First-principles data

We ran r²SCAN+rVV10 on AuInP2 [C2221] and found that its net magnetization is 0.00 Bohr magnetons per atom. When trigonal calcium europium chloride CaEu₂Cl₆ [P-3, No. 147] is calculated with r2SCAN, the ρ is 4.13 g cm⁻³, the decomposition energy ΔE_d (compound minus competing phases) is 16 meV per atom and the E_coh is 4.32 eV/atom. We ran PBE0 on trigonal lithium thorium fluoride Li₂ThF₆ [P321, No. 150] and found that its calculated direct gap E_g^dir is 10.21 eV, its ρ is 5.84 g cm⁻³ and its decomposition energy ΔE_d (compound minus competing phases) is 63 meV per atom. When monoclinic cesium gold iodide CsAuI₄ [P2₁/c, No. 14] is calculated with HSE06, the calculated direct gap E_g^dir is 1.79 eV. When orthorhombic strontium nickel platinum silicide SrNiPt₂Si₂ [Cmmm, No. 65] is calculated with r2SCAN, the formation enthalpy is -0.81 eV/atom. We ran r²SCAN+rVV10 on tetragonal UMnSiO [P4/nmm, No. 129] and found that its ρ is 8.84 g cm⁻³, its decomposition energy ΔE_d (compound minus competing phases) is 92 meV per atom, its E_coh is 5.86 eV/atom and its density of states at the Fermi level is 0.70 per eV per atom. When orthorhombic LuSCl [Pmmn, No. 59] (orbitals: Cl Lu S) is calculated with r²SCAN+rVV10, the S s contribution to the monolayer valence band maximum is 0.0 %, the relative S-p weight at the valence band edge of the isolated layer is 81 %, the monolayer CBM Cl(s) fraction is 0.0 %, the monolayer CBM Cl(p) fraction is 5 %, the monolayer CBM Lu(s) fraction is 12 % and the Lu d character at the conduction band minimum of the free-standing monolayer is 73 %. We ran r2SCAN on tetragonal Gd₄ThCN₄ [I4/mmm, No. 139] (remark: the magnetic order is undecided) and found that its largest atom-resolved magnetic moment is 6.94 Bohr magnetons, its volume magnetization μ_0M is 0.00 T, its Fermi-level spin polarization magnitude is 0.0 % and its E(lowest non-FM order) − E(FM) is -1 meV per magnetic atom.